DFT results

| compound | symmetry | case | theory | remark | result |
|---|---|---|---|---|---|
| BiCuOTe | P4/nmm | neutral V_O center, 32-atom cell | TPSS | doubtful: the average over energy may be far from the value at the Fermi level itself, and can even change the other way | mean density of states in a window of roughly ±0.4 eV centred on EF 0.158 states/eV per atom |
| Ni3IrSi4 | Pm | - | PBE | - | mean density of states in a window of roughly ±0.4 eV centred on EF 0.284 states/eV per atom |
| NiCuAl₃ intermetallic | P3m1 | - | PBE | - | mean density of states in a window of roughly ±0.4 eV centred on EF 0.209 states/eV per atom |
| ordered Ta₀.₅Nb₀.₅N | P-6m2 | - | PBEsol | - | mean density of states in a window of roughly ±0.4 eV centred on EF 0.091 states/eV per atom |
| ordered In₀.₅Ga₀.₂₅Al₀.₂₅Sb | P3m1 | neutral Sb_Ga center, 32-atom cell | PBE+D4 | - | mean density of states in a window of roughly ±0.4 eV centred on EF 0.139 states/eV per atom |
| tantalum carbide | P6₃mc | - | PBEsol | - | mean density of states in a window of roughly ±0.4 eV centred on EF 0.364 states/eV per atom |
| Al₃N₂P | P3m1 | neutral Hᵢ center, 24-atom cell | revPBE | doubtful | mean density of states in a window of roughly ±0.4 eV centred on EF 0.069 states/eV per atom |
| FeCo₅ intermetallic | P-6m2 | Ni_Co center (site 3 of 3), 20% Ni | r²SCAN+rVV10 | - | mean density of states in a window of roughly ±0.4 eV centred on EF 0.705 states/eV per atom; spin polarisation of the electronic states near the Fermi level -63.64 %; cell spin magnetic moment 10.55 μ_B; maximum spin magnetic moment on a single atom 2.769 μ_B |
| HfTi2C3 | P-3m1 | Na substituting for Hf, 1 in 4 | r2SCAN | - | mean density of states in a window of roughly ±0.4 eV centred on EF 0.260 states/eV per atom |
| GeSSe | P3m1 | neutral Sᵢ center, 24-atom cell | r²SCAN+rVV10 | doubtful | mean density of states in a window of roughly ±0.4 eV centred on EF 0.234 states/eV per atom |
| TiTa₂NbC₄ (titanium tantalum niobium carbide) | P2/m | - | r2SCAN | - | mean density of states in a window of roughly ±0.4 eV centred on EF 0.308 states/eV per atom |
| AuGaTe2 | P3m1 | neutral Ga interstitial, 36-atom cell | PBE | - | mean density of states in a window of roughly ±0.4 eV centred on EF 0.304 states/eV per atom |
| rock-salt titanium nitride | Fm-3m | neutral V_Ti center, 32-atom cell | PW91 | - | mean density of states in a window of roughly ±0.4 eV centred on EF 0.413 states/eV per atom |
| TiMoN (titanium molybdenum nitride) | P31m | neutral V_N center (site 2 of 2), 27-atom cell | LDA | - | mean density of states in a window of roughly ±0.4 eV centred on EF 0.586 states/eV per atom |
| dititanium carbide | I4₁/amd | - | RPBE | - | mean density of states in a window of roughly ±0.4 eV centred on EF 0.520 states/eV per atom |
| WVO4 | P-6m2 | P substituting for O (next to 3 W), 1 in 16 | PBE+D3(BJ) | - | mean density of states in a window of roughly ±0.4 eV centred on EF 0.356 states/eV per atom; spin polarisation of the electronic states near the Fermi level -21.12 %; cell spin magnetic moment 2.191 μ_B; maximum spin magnetic moment on a single atom 0.407 μ_B |